Simulation summary

Crystal	System	Functional	Remark	log10 of the equilibrium fractional coverage by the intact molecule at 250 °C, ignoring reactions
Si-CH3-terminated amorphous SiO2 (4.1 groups per nm²)	HfCl4 adsorbed, 1.45 nm² periodic slab, gas held at 10 Pa	transition-state theory on ωB97M-V//r2SCAN+rVV10	not checked against measurements; one patch of a glass that a learned potential made; the slab may have a lower form	-3.3